According to GGA-PBE, trigonal ZrWAlC (P3m1) (P3m1 ordering, 33% unlike pairs) (remark: doubtful: it includes the strain energy of another functional's geometry) has a total-energy difference E − E(ordered P-6m2) of -18.32 meV/atom. According to PW91, AgRu (Ama2) (remark: doubtful: it includes the strain energy of another functional's geometry) has a total-energy difference E − E(ordered P-6m2) of -4.988 meV/atom.